{"formula": "CO2_ads on platinum (111)", "xc": "rev-vdW-DF2", "O–C bond length in the adsorbate [Å]": 1.17}
{"formula": "CO2* on O-precovered Ru(0001), 11.8 O nm⁻²", "case": "slab cell with a surface area of 1.02 nm²", "xc": "rev-vdW-DF2", "O–C bond length in the adsorbate [Å]": 1.17}